r2SCAN predicts that the (10-10) surface of La3AlVS7 (P63) (ending in S over S and La) has an outward relaxation of surface S atoms relative to the slab center of -0.23 Å.